DFT results

Q: What does DFT (r2SCAN) give for In on Hf's site next to S on O's site in monoclinic HfO2 in P21/c (charge -1, on the O site with 3 Hf at 2.04 to 2.14 Å) (remark: such values missed their lab check)?
A: The initial-state chemical shift of the oxygen 1s binding energy for one atom 3.4 Å from the centre of the defect, referenced to the perfect lattice is -0.12 eV, the initial-state chemical shift of the O 1s binding energy with respect to the defect-free host, averaged over 2 atoms located 3.5 Å from the center of the defect is -0.30 eV, the oxygen 1s initial-state core-level shift (CLS) in binding energy with respect to the pristine crystal, for the one atom with the lower value among 2 inequivalent types 3.8 Å from the center of the defect is -0.23 eV, the initial-state chemical shift of the oxygen 1s binding energy, referenced to the perfect lattice, for the atom with the higher value of 2 distinct kinds lying 3.8 Å from the centre of the defect is -0.17 eV, the initial-state chemical shift of the oxygen 1s binding energy for one atom 4.5 Å from the centre of the defect, referenced to the perfect lattice is -0.32 eV and the initial-state chemical shift of the oxygen 1s binding energy for one atom 4.8 Å from the centre of the defect, referenced to the perfect lattice is -0.34 eV.